Task: estimate the RPBE ΔSCF on r2SCAN+rVV10 geometries result for a C atom (bonded to 3 C and Ir) of intact adsorbed (1,3-cyclohexadiene)(methylcyclopentadienyl)iridium on (2×2)-O_fcc/Ir(111) at θ_O = 0.25 (surface coverage 0.98 nm⁻²) (remark: not checked against measurements).
Answer: core-level C 1s binding-energy shift (relative to C bonded to 3 C and Ir in gaseous Ir(MeCp)(chd), after adding the adsorbate-free surface's work function) 0.48 eV